Simulation summary

CaRuCoSi2 in I-4m2, neutral Ca vacancy, 25-atom cell / r2SCAN meta-GGA / electronic density of states near the Fermi level (within about 0.4 eV): 0.468 states/eV per atom
tetragonal Ta4Ir4Al7Pb intermetallic in I4/mmm, intermediate pair configuration / HSE06 hybrid DFT / electronic density of states near the Fermi level (within about 0.4 eV): 0.254 states/eV per atom
rhombohedral calcium iridium silicide (Ca2Ir3Si) in R-3m / rev-vdW-DF2 / electronic density of states near the Fermi level (within about 0.4 eV): 0.676 states/eV per atom
rhombohedral Y8Sb3PTe4 in R-3m, neutral vacant Y site (next to 1 P, 2 Sb and 3 Te), 32 atoms/cell / r2SCAN meta-GGA / electronic density of states near the Fermi level (within about 0.4 eV): 0.319 states/eV per atom
Ti2VMo5N4 in Pmm2 / r2SCAN meta-GGA / electronic density of states near the Fermi level (within about 0.4 eV): 0.525 states/eV per atom
orthorhombic lanthanum cobalt bismuth antimonide (La4CoBiSb) in Amm2 / r2SCAN meta-GGA / electronic density of states near the Fermi level (within about 0.4 eV): 0.633 states/eV per atom / Hill shear modulus: 14.64 GPa / VRH Young's modulus: 39.78 GPa / max. Γ phonon freq. (computed cell): 139.0 cm^-1 / E_mix (ref. La4CoBi2 and La4CoSb2, both Cmmm): 0.658 meV per atom / ν (Hill average): 0.358
orthorhombic Ta5Mo3 intermetallic in Pmm2 / r2SCAN meta-GGA / electronic density of states near the Fermi level (within about 0.4 eV): 0.865 states/eV per atom
monoclinic LaScAl4 intermetallic in C2/m / rSCAN / electronic density of states near the Fermi level (within about 0.4 eV): 0.543 states/eV per atom